Simulation summary

Formula; Space group; System; Theory; Remark; Result
Hg₅CdSe₂Te₄; Cm; at 3 GPa; sX-LDA; -; calculated bandgap 0.00 eV
LiSrAs; P6₃/mmc; -; DFT (r2SCAN); -; effective mass of electrons 0.43 m₀
Mo₃HfN₄; I4/mmm; -; r²SCAN+D3(BJ); -; atomic volume 10.4 Å^3/atom
Nb₃Zr; Fm3̄m; -; TPSS; -; "D(E) averaged from about 0.2 eV below to about 0.2 eV above EF 1.690 states/eV per atom; mean Fermi speed 4.439 10⁵ m/s"
Hf2RhAg3; P4mm; -; MACE-MPA-0 (machine-learned potential); -; "c44 55.93 GPa; polycrystalline Poisson's ratio ν (Hill average) 0.382"
PbBeS₂; Pmc2₁; -; PBEsol+U; -; min. optical phonon freq. at Γ (imag. as negative) 36.86 1/cm
AlB4N3P2; R3m; -2% biaxial strain in the (0001) plane; DFT (r2SCAN); without LO-TO splitting; maximum zone-center phonon frequency (no LO-TO splitting) 1117 1/cm
PbTiF6; Fm-3m; -; HSE06+BSE; -; "lowest direct exciton binding energy 2.188 eV; spectral position of the lowest-energy bright exciton 4.325 eV; index of refraction at 589 nm (excitons included) 1.704"
NiLaCa₂Sr; P4/mmm; -; r²SCAN+rVV10; -; atomic volume 35.9 Å^3/atom
GaLiNa₂I₄; I4/mmm; -; HISS+SOC; -; atomic volume 33.0 Å^3/atom
CdSr₂P₂; P3m1; -; hybrid DFT (HSE06); -; calculated direct band gap 0.814 eV
NbZnF₆; P312; -; DFT (r2SCAN); -; "unit cell dimension a 4.958 angstrom; length of lattice vector c 4.796 angstrom; crystallographic density Dx 4.428 g/cc; mean NN distance 1.990 angstrom"
InWV₂; P4/mmm; lattice fixed to that of Ti₂WIn; hybrid DFT (HSE06); -; total magnetic moment per atom 0.75 μB per atom
Y2Fe4Si3Ge; Amm2; +2.4% biaxial strain in the (001) plane, other dimensions held; DFT (r2SCAN); without LO-TO splitting; maximum zone-center phonon frequency (no LO-TO splitting) 405 1/cm
HfTe; P6̄m2; -; GAM; doubtful: it relaxed to a cell whose proportions differ from the given one's by over 8%; atomic volume 22.9 Å^3/atom
Al₂In₃AsSb₄; R3m; -; PET-OMat-S (machine-learned potential); -; "c44 19.32 GPa; polycrystalline Poisson's ratio ν (Hill average) 0.289; Vickers hardness predicted by an empirical model 3.232 GPa; polycrystalline P-wave velocity 3.837 km s⁻¹; speed of sound (shear waves, polycrystal) 2.089 km s⁻¹; θD from the mean sound velocity 217.3 K"